Simulation summary

When ordered TlBr₀.₅Cl₀.₅ (P4/mmm, no. 123) is calculated with MACE-MPA-0 (machine-learned potential), the ΔE_mix vs. Fm3̄m TlBr and Fm3̄m TlCl is 5.433 meV atom⁻¹.
We ran PW91 on Tl4Br3Cl (Pm-3m) and found that its ΔE_mix vs. Fm3̄m TlBr and Fm3̄m TlCl is 5.692 meV atom⁻¹.